Computed values

ZrO₂:(Sr,Nb) in the polar Pca2₁ phase, on 3.12% and 6.25% of cation sites respectively, fully relaxed, single Zr₂₉Nb₂SrO₆₄ SQS
functional: r2SCAN+rVV10
ECN of Nb: 6.5
d_mean(Nb), bond length: 2.048 Å
ECN of Zr: 6.7
d_mean(Zr), bond length: 2.145 Å
ECN of Sr: 6.9
d_mean(Sr), bond length: 2.388 Å